Q: What does LC-ωPBE give for a Si dangling bond (backed by two Si and one O) near the interface of SiO2 on Si(001) (model 3) (0.7 Å into the Si from interface 2, total charge 0, reaction: Si• + H2O → Si-OH + H) (remark: one path at one site in one model; the released atom ends up bonded, not free; an end point may not be fully relaxed; more than one step, with one saddle converged; not checked against measurements)?
A: The forward barrier is 0.09 eV.

Q: What does HSE06 hybrid DFT give for an N vacancy close to the Si3N4/GaN interface for the two polar orientations of GaN (1.4 Å into the amorphous Si3N4 from interface 2, the N face, (000-1), of GaN against Si3N4, total charge +2, reaction: H in the N vacancy → the vacancy + H on a nearby anion) (remark: one path at one site in one model; not checked against measurements)?
A: The forward barrier is 1.04 eV, the reverse barrier is 2.66 eV and the reaction energy (final less initial state) is -1.62 eV.

Q: What does HISS give for an N DB with three Ga back bonds near the Al2SiO5/(0001) GaN interface (1.1 Å into the GaN from interface 2, the N face, (000-1), of GaN against Al2SiO5, total charge 0, reaction: among the atoms of N• + H2, a step that breaks N-H and forms N-H) (remark: one path at one site in one model; a more direct path may be much lower; the dangling bond's spin starts on another atom; not checked against measurements)?
A: The forward barrier is 0.69 eV and the reverse barrier is 0.69 eV.

Task: estimate the r2SCAN meta-GGA result for Ge dangling-bond defect of the Ge_2O≡Ge type near the interface of Al2O3 on Ge(001) (0.9 Å into the Ge from interface 1, the upper (001) face of Ge against Al2O3, total charge +1, reaction: Ge-H + H in a bond of the channel → bare Ge + H2) (remark: one path at one site in one model; not checked against measurements).
Answer: forward barrier 0.90 eV

Q: What does RPBE give for V_O near the a-La2O3/a-SiO2 interface (1.8 Å into the amorphous La2O3 from interface 1, total charge 0, reaction: the O vacancy + H2 → 2 H on its cations) (remark: one path at one site in one model; a lower spin state wasn't relaxed; not checked against measurements)?
A: The forward barrier is 0.26 eV.

Task: estimate the r2SCAN meta-GGA result for V_O near the a-Al2O3/a-InGa3Zn2O8 interface (0.3 Å into the amorphous InGa3Zn2O8 from interface 1, total charge 0, reaction: the O vacancy + H2 → 2 H on its cations) (remark: one path at one site in one model; not checked against measurements).
Answer: forward barrier 1.39 eV

Task: estimate the HISS result for a threefold-coordinated Si atom with one dangling bond and three N neighbours, near the interface between Si3N4 and the polar faces of Al0.25Ga0.75N (5.1 Å into the amorphous Si3N4 from interface 2, the N face, (000-1), of Al0.25Ga0.75N against Si3N4, total charge 0, reaction: Si• + H2 → Si-H + H) (remark: one path at one site in one model; not checked against measurements).
Answer: forward barrier 0.44 eV, reverse barrier 0.20 eV and reaction energy (final less initial state) 0.24 eV

Task: estimate the r²SCAN+rVV10 result for an O vacancy near the nitrided SiO2/4H-SiC interface (polar faces) (0.4 Å into the amorphous SiO2 from interface 1, the Si face, (0001), of 4H-SiC against nitrided SiO2, total charge 0, reaction: Si-Si + H2O → Si-OH + H-Si) (remark: one path at one site in one model; may include a change elsewhere in the stack; an end point may not be fully relaxed; not checked against measurements).
Answer: forward barrier 0.95 eV, reverse barrier 1.91 eV and reaction energy (final less initial state) -0.96 eV